Simulation summary

formula; theory; remark; σ(Ea) of the defect diffusivity across samples, q = +2, T = 100–400 °C [eV]
oxygen vacancy (V_O) in amorphous InGaZnO4 quenched at 270 K/ps; HSE06 + transition-state theory with r2SCAN prefactors; "a learned potential made the glass; not checked against measurements"; 0.27